Simulation summary

r²SCAN+SOC predicts that a (10-10) slab of Ti3Mo3Al2 (space group R32) (10.2 Å thick) has a density of electronic states g(E) within roughly 0.2 eV on either side of the Fermi level of 0.961 states/eV per atom.
r²SCAN predicts that a (1 1 0) slab of Sc5RhAu4 (space group P4/mmm) (7.0 Å thick) has a density of electronic states g(E) within roughly 0.2 eV on either side of the Fermi level of 0.770 states/eV per atom.
HSE06 gives a (1 0 0) slab of CaMg5La2 (space group I4/mmm) (7.4 Å thick) a density of electronic states g(E) within roughly 0.2 eV on either side of the Fermi level of 0.876 states/eV per atom.
HSE06 gives Ti3S (space group Cmcm) a density of electronic states g(E) within roughly 0.2 eV on either side of the Fermi level of 0.410 states/eV per atom.
r²SCAN gives a (11-20) slab of La3N2S (space group P-3m1) (7.6 Å thick) a density of electronic states g(E) within roughly 0.2 eV on either side of the Fermi level of 0.491 states/eV per atom.
GGA-PBEsol gives a (1 1 0) slab of ZrCoNiZn (space group F-43m) (6.3 Å thick) a density of electronic states g(E) within roughly 0.2 eV on either side of the Fermi level of 0.798 states/eV per atom.
GGA-PBEsol gives a (11-20) slab of Y2SnC (space group P63/mmc) (9.0 Å thick) a density of electronic states g(E) within roughly 0.2 eV on either side of the Fermi level of 0.396 states/eV per atom.
GGA-PBEsol gives a (1 1 0) slab of FeRhPdZn (space group F-43m) (6.3 Å thick) a density of electronic states g(E) within roughly 0.2 eV on either side of the Fermi level of 0.665 states/eV per atom, a spin polarisation of the electronic states near the Fermi level of -51.85 % and a largest single-site spin moment (m_max) of 3.250 μB.
r²SCAN gives a (1 0 0) slab of Ta2Co (space group I4/mcm) (6.1 Å thick) a density of electronic states g(E) within roughly 0.2 eV on either side of the Fermi level of 1.128 states/eV per atom.
HSE06 gives a (1 1 0) slab of Ru3CoNiAl5 (space group P4mm) (6.3 Å thick) a density of electronic states g(E) within roughly 0.2 eV on either side of the Fermi level of 0.304 states/eV per atom.
r²SCAN+SOC gives Nb6Mo (space group C2/m) a density of electronic states g(E) within roughly 0.2 eV on either side of the Fermi level of 1.201 states/eV per atom.
GGA-PBEsol predicts that a (11-20) slab of HfZr2TiN4 (space group P3m1) (6.2 Å thick) has a density of electronic states g(E) within roughly 0.2 eV on either side of the Fermi level of 0.641 states/eV per atom.
LDA+U predicts that a (10-10) slab of DyAgSn (space group P63mc) (4.1 Å thick) (remark: doubtful) has a density of electronic states g(E) within roughly 0.2 eV on either side of the Fermi level of 1.533 states/eV per atom.
r²SCAN predicts that a (1 0 0) slab of LuPd2Si (space group Pnma) (3.6 Å thick) has a density of electronic states g(E) within roughly 0.2 eV on either side of the Fermi level of 0.602 states/eV per atom.
r²SCAN gives a (100)-oriented film of ZrPd2Cu (thickness ≈ 8 Å, indexed as {110} in the underlying tetragonal cell, Ni substituted for the outermost Cu) (remark: doubtful) a density of electronic states g(E) within roughly 0.2 eV on either side of the Fermi level of 0.856 states/eV per atom.
PBEsol+SOC gives full-Heusler Rh2NiSn a density of electronic states g(E) within roughly 0.2 eV on either side of the Fermi level of 1.271 states/eV per atom, a largest single-site spin moment (m_max) of 0.573 μB and a maximum on-site orbital magnetic moment (absolute value) of 0.070 μB.
HSE06 predicts that a (0 0 1) slab of Mg4YPt2 (space group P42/mnm) (4.4 Å thick) (remark: doubtful) has a density of electronic states g(E) within roughly 0.2 eV on either side of the Fermi level of 0.666 states/eV per atom.
WC predicts that a (1 0 0) slab of LaNiAgSi2 (space group P4/nmm) (4.2 Å thick) (remark: doubtful) has a density of electronic states g(E) within roughly 0.2 eV on either side of the Fermi level of 0.496 states/eV per atom.
GGA-PBEsol predicts that SrIrZn2 (space group P63/mmc) has a density of electronic states g(E) within roughly 0.2 eV on either side of the Fermi level of 0.553 states/eV per atom.
BLYP gives a (10-10) slab of HfZr2 (space group P6/mmm) (8.6 Å thick) a density of electronic states g(E) within roughly 0.2 eV on either side of the Fermi level of 1.413 states/eV per atom.
GGA-PBEsol gives Ta2W (space group Cmcm) a density of electronic states g(E) within roughly 0.2 eV on either side of the Fermi level of 0.842 states/eV per atom.
HSE03 gives the (10-10) surface of Fe3As (space group P63/mmc) (13.0 Å film) a density of electronic states g(E) within roughly 0.2 eV on either side of the Fermi level of 0.342 states/eV per atom, a spin polarisation of the electronic states near the Fermi level of -25.44 % and a largest single-site spin moment (m_max) of 3.066 μB.
PBEsol+SOC gives a (1 0 0) slab of CoPd3Ni4 (space group I4/mmm) (3.7 Å thick) a density of electronic states g(E) within roughly 0.2 eV on either side of the Fermi level of 1.609 states/eV per atom, a largest single-site spin moment (m_max) of 2.020 μB and a maximum on-site orbital magnetic moment (absolute value) of 0.073 μB.
r²SCAN predicts that a (1 0 0) slab of RuCo2Ni3Al6 (space group P2/m) (12.1 Å thick) has a density of electronic states g(E) within roughly 0.2 eV on either side of the Fermi level of 0.388 states/eV per atom, a spin polarisation of the electronic states near the Fermi level of 4.39 % and a largest single-site spin moment (m_max) of 1.241 μB.